DFT results

a (001)-oriented intermetallic Sr7Ca3 surface [P-1] (thickness t = 10.2 Å) was studied in PBEsol, where its work function equals 2.7 eV.
Within PBEsol, PbGeSi2C2Sn2 [C2] (remark: doubtful: it relaxed to a cell whose proportions differ from the given one's by over 8%) is found to have a density of states within about 0.4 eV of the Fermi level of 0.170 states/eV per atom and an energy of mixing from GeSiCSn and PbSiCSn in the I212121 structure of 34.11 meV/atom.
a (001)-oriented intermetallic Pd5AuAl6 surface [P2/m] (thickness t = 13.0 Å) was studied in HSE06, where its density of states within about 0.2 eV of the Fermi level equals 0.261 states/eV per atom.
Within r2SCAN, a tin-for-germanium substitution in CaGeO3 perovskite [Pnma] (1/8 substitution) is found to have a calculated widest gap near the Fermi level of 2.904 eV and a calculated gap between filled and empty levels of 2.904 eV.
A zirconium-for-scandium substitution (site 2 of 4) in intermetallic Sc6CoAg2 [Amm2] (1/18 substitution) was studied in r2SCAN, where its substitution energy equals -0.1 eV.
Within r2SCAN, Al substituting for W in NiWO4 [P2/c] (12.5% Al) (remark: not the ground state) is found to have a lattice constant a of 4.515 Å, a lattice constant b of 5.573 Å, a lattice constant c of 4.899 Å, a mean distance from the doped site to its 6 nearest neighbours of 1.946 Å and a change in volume per atom of -3.095 %.
intermetallic Sc5PtAu4 [P4/mmm] was studied in r2SCAN+SOC, where its density of states within about 0.2 eV of the Fermi level equals 0.585 states/eV per atom.
Within HSE06, Sn substituting for Sb (site 6 of 8) in In2Ga3Al3Sb8 [P1] (1 in 16) (remark: doubtful: it includes the strain energy of another functional's geometry) is found to have a substitution energy of 1.0 eV.
Within HSE06, a (11-20)-oriented intermetallic YPd2ZnGa2 surface [P-3m1] (thickness t = 4.3 Å) (remark: doubtful: it includes the strain energy of another functional's geometry) is found to have a surface energy of 1.2 J/m².
A neutral vacant lanthanum site (14-fold site) in intermetallic Mg3La4Ag [P4/mmm] (cell size N_atoms = 32) was studied in r2SCAN, where its density of states within about 0.4 eV of the Fermi level equals 0.989 states/eV per atom.
Within PBEsol, neutral antisite gallium on the arsenic sublattice in Ga4N3As [Pm] (32-atom host supercell, chemical potentials taken from the elemental phases) is found to have a formation energy of 0.5 eV.
A film, in (001) orientation, of MgZrN2 (magnesium zirconium nitride) (~11 Å slab cut parallel to the {11-20} planes of the hexagonal parent structure) was studied in HSE06, where its calculated smallest direct gap equals 2.518 eV.
Within BLYP, Sr3V2O8 (strontium vanadium oxide) [C2] (remark: doubtful: it includes the strain energy of another functional's geometry) is found to have a formation energy of -3.1 eV per atom.
The (001) facet of CsZnBr3 (cesium zinc bromide) [C2/m] (thickness t = 11.6 Å) was studied in HSE06, where its calculated band gap equals 5.3 eV.
Within HSE06, InGa5Al2As8 [C2] is found to have a density of 4.915 g/cm³, a mean distance to the nearest neighbour of 2.466 Å, a lattice constant a of 8.113 Å, a lattice constant b of 11.45 Å, a lattice constant c of 8.120 Å and a β of the conventional cell of 90.00 °.
Within PBEsol, a neutral vacant tantalum site in NaSrTa2O6 (sodium strontium tantalum oxide) [Cmmm] (cell size N_atoms = 30) is found to have a density of states within about 0.4 eV of the Fermi level of 0.625 states/eV per atom.